Computed values

r2SCAN+rVV10 run on a single Pd adatom on Ag(100) finished: energy change on exchange with a surface atom = -0.405 eV
DFT-PBEsol run on individual Ag atom on the (110) surface of Rh finished: energy change on exchange with a surface atom = 0.634 eV
r2SCAN+rVV10 run on a single W adatom on Mo(110) with Pt in a quarter of its top layer (remark: the added element's arrangement is assumed) finished: energy change on exchange with a surface atom = -1.613 eV